First-principles data

slab model of the monoclinic ZrO₂ (110) surface (P21/c, free-standing, 8 cation layers), HF adsorbed on both faces, 3 per 39 Å² on each by r2SCAN+rVV10 (remark: not checked against measurements; sensitive to the arrangement of H; the k-mesh can miss a band edge) -> depth of the bulk conduction band minimum below the mean vacuum level of the two faces 3.87 eV
freestanding Hf₀.₅Zr₀.₅O₂ membrane with (010) faces and 2 cation layers, derived from the centrosymmetric Pbcn polymorph, pristine surface, alternating planes of hafnium and zirconium, indexed using lattice parameters 4.9, 5.7 and 5.2 Å by r2SCAN+rVV10 (remark: not checked against measurements; it may have no barrier to the lower form; only metastable; the k-mesh can miss a band edge) -> bulk-referenced EA on the higher-vacuum-level side of the slab 0.53 eV, bulk-based EA of the surface with the lower E_vac 0.24 eV
slab model of the monoclinic HfO₂ (011) surface (P21/c, free-standing, 8 cation layers), 2 × (O → 2 F) per face per cell, cell area 37 Å² by r2SCAN+rVV10 (remark: not checked against measurements; the k-mesh can miss a band edge) -> depth of the bulk conduction band minimum below the mean vacuum level of the two faces 5.20 eV